DFT results

OH adsorbed on H-terminated diamond(111) (one H per surface C), coverage 1.14 per nm², reacted: OH2 (with H from the surface, unbound) | r2SCAN+rVV10 | length of the shortest adsorbate-to-surface O-H bond 0.98 Å